RbPbNbSe4 (P21/m) / r2SCAN+rVV10 / Nb–Se nearest-neighbor distance 2.39 Å / Pb–Se nearest-neighbor distance 3.04 Å / Rb–Se nearest-neighbor distance 3.40 Å
AgF2O2Ta (P2_1/m, monoclinic) / r2SCAN meta-GGA / Ta–O nearest-neighbor distance 1.78 Å / Ta–F nearest-neighbor distance 1.93 Å / Ag–O nearest-neighbor distance 2.24 Å
VMoB (Pnma) / r2SCAN meta-GGA / V–B nearest-neighbor distance 2.21 Å / Mo–B nearest-neighbor distance 2.34 Å
Nb-Co-Ir compound NbCo2Ir (P4/mmm, tetragonal) / r2SCAN meta-GGA / Co–Ir nearest-neighbor distance 2.64 Å / Nb–Co nearest-neighbor distance 2.64 Å
platinum tin phosphide (Pt5SnP) (P4/mmm, tetragonal) / r2SCAN meta-GGA / Pt–P nearest-neighbor distance 2.44 Å / Pt–Sn nearest-neighbor distance 2.80 Å
La-Ni-Au compound La2NiAu (Pmn2_1, orthorhombic) / r2SCAN meta-GGA / Ni–Au nearest-neighbor distance 2.92 Å / La–Ni nearest-neighbor distance 3.00 Å
Sr-Ca-Ag compound Sr4CaAg2 (P2_1/m, monoclinic) / r2SCAN meta-GGA / Ca–Ag nearest-neighbor distance 3.07 Å / Sr–Ag nearest-neighbor distance 3.29 Å
SrCaOTe (P4/nmm) / r2SCAN meta-GGA / Ca–O nearest-neighbor distance 2.39 Å / Sr–O nearest-neighbor distance 2.42 Å / Sr–Te nearest-neighbor distance 3.26 Å
Y-Ru-Pt compound Y8Ru3Pt2 (Cmmm, orthorhombic) / r2SCAN meta-GGA / Y–Ru nearest-neighbor distance 2.91 Å / Y–Pt nearest-neighbor distance 2.98 Å
rubidium lanthanum chloride (RbLaCl4) (Pnma, orthorhombic) / r2SCAN+rVV10 / La–Cl nearest-neighbor distance 2.89 Å / Rb–Cl nearest-neighbor distance 3.18 Å
barium scandium gallium oxide (Ba6Sc2Ga4O15) (P2/c, monoclinic) / r2SCAN meta-GGA / Ga–O nearest-neighbor distance 1.80 Å / Sc–O nearest-neighbor distance 2.08 Å / Ba–O nearest-neighbor distance 2.51 Å
Sc-Zr-Co-Al compound ScZrCo2Al (Imm2, orthorhombic) / r2SCAN meta-GGA / Co–Co nearest-neighbor distance 2.23 Å / Co–Al nearest-neighbor distance 2.53 Å / Zr–Co nearest-neighbor distance 2.62 Å / Sc–Co nearest-neighbor distance 2.63 Å
erbium niobium germanide (Er2Nb3Ge4) (Pnma, orthorhombic) / r2SCAN meta-GGA / Ge–Ge nearest-neighbor distance 2.60 Å / Nb–Ge nearest-neighbor distance 2.63 Å / Er–Ge nearest-neighbor distance 2.83 Å
NOTi2 (P4/mmm, tetragonal) / r2SCAN meta-GGA / Ti–N nearest-neighbor distance 2.12 Å / Ti–O nearest-neighbor distance 2.12 Å
La5Sn2OSe (P4/mmm) / r2SCAN+rVV10 / La–O nearest-neighbor distance 2.37 Å / La–Se nearest-neighbor distance 2.90 Å / La–Sn nearest-neighbor distance 3.39 Å
CaAgZnF6 (P42nm) / r2SCAN meta-GGA / Zn–F nearest-neighbor distance 1.97 Å / Ag–F nearest-neighbor distance 2.10 Å / Ca–F nearest-neighbor distance 2.18 Å